First-principles data

## Hf2CaF11 (Ibam, #72)
r2SCAN results
density: 4.82 g/cm³

## IrSbAs (P2_1/c, #14)
HSE06 results
calculated band gap: 0.56 eV
measured: IrSbAs (phase not stated): band gap = 0.4 eV (ceramic, approximate thermal gap, sintered sample, data up to 800 K, resistivity versus temperature)